DFT results

Na2SnBi (#57), element: Na; r2SCAN, with a core hole; mean Na 1s BE (with core hole): 1072.34 eV; site-to-site spread in Na 1s binding energy (max − min): 0.03 eV